Computed values

Calculations on MgHgO2 (R-3m) (+1% uniaxial strain along [1-100]) with HSE06 yield a mean ε_trans of -0.187 %.
With r2SCAN, we obtain for MoFe₃Si₂ (No. 123) (-0.8% uniaxial strain along [001]) a mean ε_trans of 0.237 %.